Simulation summary

With r2SCAN meta-GGA, we obtain for Zr2ScKO2N2 [R3m] a net magnetic moment μ of 0.00 μB/atom. With r2SCAN meta-GGA, we obtain for Bi2Sn8HgIr7Rh2 [R-3m] an enthalpy of formation of -0.22 eV per atom.